Computed values

Q: What does CCSD(T)//ωB97X-D3(BJ) give for the gas-phase dissociation Cu(OiPr) → Cu + OiPr (remark: not checked against measurements)?
A: The ΔE_diss(0 K) is 2.90 eV.

Q: What does PBE0-D3(BJ)//ωB97X-D3(BJ) give for the gas-phase dissociation HNsBu2 → CH3CH2CH(CH3)NH + CH3CHCH2CH3 (parent molecule: di-sec-butylamine) (remark: not checked against measurements)?
A: The ΔE_diss(0 K) is 3.24 eV.

Task: estimate the CCSD(T)//ωB97X-D3(BJ) result for the gas-phase dissociation RuMe(CO) → RuMe + CO (remark: not checked against measurements; some of this molecule's thresholds have a large triples correction).
Answer: ΔE_diss(0 K) 2.07 eV

Task: estimate the r2SCAN-D4//ωB97X-D3(BJ) result for the gas-phase dissociation MoF5(NHtBu) → MoF5 + NHtBu (remark: not checked against measurements).
Answer: ΔE_diss(0 K) 2.38 eV

Q: What does r2SCAN-D4//ωB97X-D3(BJ) give for the gas-phase dissociation Rh(acac)(C2H4) → Rh(acac) + C2H4 (acac: acetylacetonato) (remark: not checked against measurements; a ground state's spin is unsure)?
A: The ΔE_diss(0 K) is 2.14 eV.

Task: estimate the ωB97M-V//ωB97X-D3(BJ) result for TaBr2 → TaBr + Br (gas phase) (remark: not checked against measurements; includes a large, rough spin-orbit shift; a ground state's spin is unsure).
Answer: ΔE_diss(0 K) 4.20 eV

Task: estimate the ωB97M-V//ωB97X-D3(BJ) result for the gas-phase dissociation PEt2 → PEt + C2H5 (remark: not checked against measurements).
Answer: ΔE_diss(0 K) 2.84 eV

Q: What does CCSD(T)//ωB97X-D3(BJ) give for WO2Br → WO2 + Br (gas phase) (remark: not checked against measurements; some of this molecule's thresholds have a large triples correction)?
A: The ΔE_diss(0 K) is 4.12 eV.

Q: What does PBE0-D3(BJ)//ωB97X-D3(BJ) give for the gas-phase dissociation NiH → Ni + H (remark: not checked against measurements; the double hybrid and the other functionals disagree)?
A: The ΔE_diss(0 K) is 2.68 eV.

Q: What does CCSD(T)//ωB97X-D3(BJ) give for CF3COOH → CF3CO2 + H (gas phase) (parent molecule: trifluoroacetic acid) (remark: not checked against measurements)?
A: The ΔE_diss(0 K) is 4.82 eV.

Task: estimate the r2SCAN-D4//ωB97X-D3(BJ) result for the gas-phase dissociation ZrClBr → ZrBr + Cl (remark: not checked against measurements; a ground state's spin is unsure).
Answer: ΔE_diss(0 K) 5.28 eV

Task: estimate the CCSD(T)//ωB97X-D3(BJ) result for the gas-phase dissociation AlMe(iPr) → Al(iPr) + CH3 (remark: not checked against measurements).
Answer: ΔE_diss(0 K) 1.85 eV

Task: estimate the r2SCAN-D4//ωB97X-D3(BJ) result for the gas-phase dissociation IrMe(CO) → Ir(CO) + CH3 (remark: not checked against measurements).
Answer: ΔE_diss(0 K) 2.36 eV

Q: What does ωB97M-V//ωB97X-D3(BJ) give for the gas-phase dissociation SiCl2(OtBu) → SiCl2 + OtBu (remark: not checked against measurements)?
A: The ΔE_diss(0 K) is 2.96 eV.

Task: estimate the r2SCAN-D4//ωB97X-D3(BJ) result for the dissociation of gaseous Ru(CO)5 into Ru(CO)4 and CO (remark: not checked against measurements).
Answer: ΔE_diss(0 K) 1.50 eV

Q: What does B2GP-PLYP-D3(BJ)//ωB97X-D3(BJ) give for the gas-phase dissociation InMe(NEt2) → InMe + NEt2 (remark: not checked against measurements)?
A: The ΔE_diss(0 K) is 1.08 eV.

Q: What does r2SCAN-D4//ωB97X-D3(BJ) give for the dissociation of gaseous H3PO3 into HOPHO and OH (parent molecule: phosphonic acid) (remark: not checked against measurements)?
A: The ΔE_diss(0 K) is 4.81 eV.

Q: What does ωB97M-V//ωB97X-D3(BJ) give for the B + SiH3 dissociation channel of the isolated B(SiH3) molecule (remark: not checked against measurements; a structure keeps a stray imaginary mode)?
A: The ΔE_diss(0 K) is 2.58 eV.

Q: What does PBE0-D3(BJ)//ωB97X-D3(BJ) give for HfClBr → HfBr + Cl (gas phase) (remark: not checked against measurements)?
A: The ΔE_diss(0 K) is 5.29 eV.

Q: What does ωB97M-V//ωB97X-D3(BJ) give for ZnBr2 → ZnBr + Br (gas phase) (remark: not checked against measurements)?
A: The ΔE_diss(0 K) is 3.77 eV.

Task: estimate the PBE0-D3(BJ)//ωB97X-D3(BJ) result for the gas-phase dissociation BCl2(dmae) → BCl2 + dmae (dmae: 2-dimethylaminoethoxo) (remark: not checked against measurements).
Answer: ΔE_diss(0 K) 6.05 eV

Task: estimate the r2SCAN-D4//ωB97X-D3(BJ) result for the gas-phase dissociation C2H5 → CH3CH + H (parent molecule: ethyl radical) (remark: not checked against measurements; a ground state's spin is unsure).
Answer: ΔE_diss(0 K) 4.45 eV

Q: What does B2GP-PLYP-D3(BJ)//ωB97X-D3(BJ) give for OsCl4 → OsCl3 + Cl (gas phase) (remark: not checked against measurements; a ground state's spin is unsure)?
A: The ΔE_diss(0 K) is 2.79 eV.

Q: What does B2GP-PLYP-D3(BJ)//ωB97X-D3(BJ) give for the gas-phase dissociation NiPr → iPr + N (parent molecule: isopropylnitrene) (remark: not checked against measurements)?
A: The ΔE_diss(0 K) is 3.00 eV.